Calculated properties

formula; space group; case; functional; remark; e²Qq/h (¹⁴N) [MHz]; site spin magnetisation (Voronoi-cell integration) [electrons]
wurtzite AlN; -; Ge substitutional on Al neighboring interstitial H, charge +1, spin 1/2, about Cs symmetry, nucleus: N with 4 Al at 1.87 to 1.90 Å, 2.32 Å from the atom with the most spin; r2SCAN on HSE06 geometries; this charge is never the stable one; 0.07; 0.057
β-Si3N4; P63/m; Rh on Si's site, charge -2, spin 3/2, about Cs symmetry, nucleus: N with 2 Si at 1.64 to 1.65 Å and 1 Rh at 2.00 Å, 2.0 Å from the atom with the most spin; r2SCAN on HSE06 geometries; -; -1.23; 0.199
wurtzite GaN; P63mc; Li on Ga's site next to interstitial Be, charge +1, spin 1/2, about Cs symmetry, nucleus: N with 4 Ga at 1.94 to 1.95 Å, 2.97 Å from the atom with the most spin, mean of 2 alike; r2SCAN on HSE06 geometries; -; 0.30; 0.057